Crystal & Space group & Case & Functional & Remark & Edge energy per length divided by that of the step parallel to [1-10] \\
\hline
Cu & Fm-3m & step along [001] on the (110) surface, unreconstructed, one layer high & LDA on rescaled PBEsol geometries & the same calculation in r2SCAN+rVV10 missed its lab check; not converged with the slab's thickness or the k-mesh; sensitive to numerical error, as the lowest step costs so little & 20.29 \\